How well do first-principles methods describe CsSmGeS4 (P212121)?

Density. Calculations give 4.01 g/cm³ with r²SCAN and 4.15 g/cm³ with r²SCAN+rVV10. Experiment gives 4.12 g/cm³ (orthorhombic, calculated from X-ray cell).